Simulation summary

r²SCAN gives Ca4NiAu (C2/c) a gold electric field gradient (Vzz) of 7.03 ×10²¹ V/m² and an Au quadrupolar asymmetry parameter ηQ of 0.29.